Calculated properties

Q: What does r2SCAN give for Ca5Sm2Rh (R-3m)?
A: The volume is 38.8 Å³ per atom.